Computed values

Q: What does HSE06 give for Y_{Hf}–B_{Si} in Hf1 O4 Si1 (I41/amd) (charge -1, spin 1/2, about Cs symmetry, nucleus: O with 1 Si at 1.63 Å and 2 Hf at 2.12 to 2.24 Å, 4.56 Å from the atom with the most spin, mean of 2 alike) (remark: the sign means little, as η is near 1)?
A: The quadrupolar coupling constant χ of oxygen-17 is -2.78 MHz and the η_EFG is 0.93.

Q: What does a mean-field microkinetic model on RPBE//rev-vdW-DF2 (worse than guessing on published processes) give for thermal ALD of TiN on N/Ti-terminated TiN(100) from Ti(N(CH3)2)2Cl2, then (CH3)3CNH2 (doses: 10 Pa for 2 s then 100 Pa for 10 s, with 5 s purges) (remark: this model missed its lab check; the model lacks some of a nitride's states, so a lack of growth may be false; growth from the precursor alone may be false; the model has no sink for the precursor's carbon, so any that stays limits growth; no growth of TiN; that may be false, as this functional puts deposition too far uphill)?
A: The net areal density of N atoms added per cycle at 100 °C is 0.00 atoms/nm², the net areal density of Ti atoms added per cycle at 100 °C is 0.00 atoms/nm², the net areal density of N atoms added per cycle at 200 °C is 0.00 atoms/nm², the net areal density of Ti atoms added per cycle at 200 °C is 0.00 atoms/nm², the net areal density of N atoms added per cycle at 300 °C is 0.00 atoms/nm² and the net areal density of Ti atoms added per cycle at 300 °C is 0.00 atoms/nm².

Q: What does r²SCAN give for an O atom (bonded to 2 Ga and 1 Zn at 1.82 to 1.95 Å) in amorphous Ga-Zn oxide (Ga:Zn = 2:1) (defect-free, quenched sample 6) (remark: such values missed their lab check; a learned potential made the glass)?
A: The ¹⁷O quadrupole coupling constant (C_Q) is 4.86 MHz and the quadrupolar asymmetry is 0.27.

Task: estimate the r2SCAN on r2SCAN+rVV10 geometries result for intact adsorbed 1,2,4-triazole on OH-terminated m-ZrO2(-111) (4.5 bridging OH nm⁻²) (adsorption density 0.75 nm⁻²).
Answer: adsorbate-induced vacuum level shift relative to the adsorbate-free surface -0.01 eV

Task: estimate the rev-vdW-DF2 result for Ni(CH2CHCH2)Cp adsorbed on Ni/Si-terminated NiSi(111) precovered with 2.6 H per nm² (1.16 nm² cell) (remark: this method missed its lab check on clean surfaces).
Answer: formation energy against Ni(CH2CHCH2)Cp(g) -1.22 eV and E_ads − E_ads(clean surface), positive if weaker 0.70 eV

Q: What does LAK on r2SCAN geometries give for an O atom (bonded to 1 In and 2 Ga; 3.70 Å from the defect) at an O vacancy (charge 0; the missing O was bonded to 3 Ga; nearest metals Ga at 1.5 Å, Ga at 1.7 Å, Ga at 2.5 Å, Ga at 3.3 Å and Ga at 3.5 Å) in amorphous In-Ga-Zn-O (In:Ga:Zn = 1:4:1) (remark: such values missed their lab check; a learned potential made the glass)?
A: The ¹⁷O quadrupole coupling constant (C_Q) is 4.56 MHz.

Task: estimate the result of a mean-field microkinetic model on optB88-vdW//rev-vdW-DF2 (worse than guessing on published processes) for thermal ALD of Ir on Ir(100) from IrCp(CO)2, then O3, then H2 (doses: 10 Pa for 2 s then 100 Pa for 10 s then 100 Pa for 10 s, with 5 s purges) (remark: this model missed its lab check; the precursor already loosens a ligand as it lands; the model has no sink for the precursor's carbon, so any that stays limits growth; self-limited growth).
Answer: net areal density of Ir atoms added per cycle at 100 °C 2.3 atoms/nm², net areal density of Ir atoms added per cycle at 200 °C 3.6 atoms/nm² and net areal density of Ir atoms added per cycle at 300 °C 4.2 atoms/nm²

Task: estimate the r²SCAN result for Cu_{i} in cubic CaF2 (at the lowest point of the migration energy curve) (remark: a rival form or path lies close; the supercell may bias an open shell's anisotropy; not checked against measurements).
Answer: lowest diagonal component of the elastic dipole tensor in its principal axes, for charge state +2 and a Fermi level at the valence band edge (positive if it swells the crystal) 8.2 eV, elastic dipole P_mid (intermediate eigenvalue, positive for outward expansion of the crystal), charge +2, E_F = VBM 10.9 eV and largest principal value of the elastic dipole tensor in charge state +2 with the Fermi level at the VBM (positive for lattice expansion) 13.2 eV

Task: estimate the LDA on r2SCAN+rVV10 geometries result for the 180° domain wall on (010) in polar orthorhombic (Pca21) Hf0.5Zr0.5O2 (with the tetragonal pattern kept and the polar layers in register, cations ordered in planes that alternate along c) (remark: not checked against measurements; may be far too low, as this method favours a form midway through the step).
Answer: rigid-wall hopping barrier for one step, O staying in its cation tetrahedron 23.6 mJ/m²

Task: estimate the PBEsol on HSE06 geometries result for C on O's site next to Nb on Hf's site in monoclinic HfO2 (P21/c) (charge 0, spin 1/2, on the O site with 4 Hf at a mean 2.20 Å, about C1 symmetry, nucleus: Nb with 6 O at 1.95 to 2.30 Å and 1 C at 2.00 Å, part of the defect, 2.0 Å from the atom with the most spin) (remark: not checked against measurements; this charge is never the stable one).
Answer: ⁹³Nb NQCC 102 MHz

Q: What does HSE06 ΔSCF on r2SCAN+rVV10 geometries give for a surface O atom (bonded to H and 2 Mg, and to Mo of the adsorbate; donating 2 H bonds to O; 0.5 Å above the adsorbate-free surface's top heavy atom) beside intact adsorbed MoO2Cl2 on hydroxylated MgO(111) substrate with 13.1 × 10¹⁴ bridging OH groups/cm² (adsorption density 1.09 nm⁻²) (remark: its lab check passed, but had no case like this; a bond of the surface opens)?
A: The O 1s BE (vs. E_vac of the adsorbate-free surface, one-point calibration to experiment) is 534.58 eV and the XPS chemical shift of O 1s from the substrate component is 2.49 eV.

Task: estimate the PBEsol result for 1L-Ga2Se3 (α-In2Se3 type) (at +2% biaxial strain, in a form with both metals fourfold, on the polar form's lattice) (remark: not checked against measurements).
Answer: energy relative to the polar form 52.40 meV per 5-atom cell

Q: What does HISS give for an O vacancy with 2 neighboring O replaced by 2 N, near the a-HfO2/a-In3GaZn2O8 interface (d_int = 0.5 Å (in a-In3GaZn2O8, from interface #1)) (remark: one site in one model; the glass itself may hold the carrier; involves a charge at which two N have bonded as N2 or its anion; the defect moves or rebonds away from this site; the same calculation in HSE06 missed its lab check)?
A: The (+5/-2) charge transition level above the a-In3GaZn2O8 VBM is 2.88 eV.

Task: estimate the r²SCAN result for a regular Si atom (as a self-trapping site) near the interface of HfO2/SiO2 on Si(001) (2.4 Å into the amorphous SiO2 from interface 1, the upper (001) face of Si against SiO2, at a site bonded to 4 O, Fermi level at the VBM of Si) (remark: one site in one model; not checked against measurements).
Answer: formation energy of the 0 charge state from the as-built neutral site 0.00 eV

Q: What does r²SCAN give for interstitial osmium diffusion in N3 Ta4 (I4/mmm) (NaCl-derived structure with ordered structural vacancies)?
A: The QTAIM (Bader) net atomic charge of Os at the saddle point is -1.31 e, the Os magnetic moment at the saddle point is 0 μ_B, the defect relaxation volume in the saddle-point configuration is 24.0 Å³, the d_min(Os-N) at the TS is 2.19 Å and the d_min(Os-Ta) at the TS is 2.38 Å.

Task: estimate the rev-vdW-DF2 result for the elementary step CHCN* → CHC* + N* on the Al/Cu-terminated θ-CuAl2(101) surface (remark: the surface itself rearranges).
Answer: C-N bond length in the transition state (breaking bond) 2.03 Å, magnitude of the imaginary frequency at the transition state in the rigid-slab approximation 355 cm^-1, q_Bader(ads) at the TS -3.54 e and ΔZPE‡ (forward) -0.09 eV